TaAgS<sub>3</sub> (Cmcm), neutral vacant Ta site (VTa), Ta-rich by r2SCAN -> formation energy 6.26 eV
alpha-GaCuO<sub>2</sub>, vacant O site (VO) by r2SCAN with HSE06 band edges (remark: further charges may be stable) -> unpaired electrons (charge +2) 0.00, unpaired electrons (charge +1) 1, unpaired electrons (charge 0) 0.00
Zn<sub>2</sub>Ni<sub>4</sub>Y<sub>2</sub>La (010) surface (C2/m), top layer Zn2Ni4Y2La, then Zn2Ni4Y2La by r2SCAN -> outer atoms move out from slab middle (La) 0.26 Å, outer atoms move out from slab middle (Ni) -0.17 Å, outer atoms move out from slab middle (Zn) -0.02 Å, outer atoms move out from slab middle (Y) 0.02 Å
monoclinic HfO2 (P21/c), Ba on Hf's site next to a vacancy of O by r2SCAN -> lowest energy found relative to the nearest pair (charge 0, 4.87 Å apart) 2.48 eV, lowest energy found relative to the nearest pair (charge 0, 4.98 Å apart) 2.31 eV